| Crystal | Space group | Functional | Remark | Fermi velocity averaged over the Fermi surface [10⁵ m/s] |
|---|---|---|---|---|
| tetragonal AgZn2Ga | P4/mmm | HISS | doubtful | 12.65 |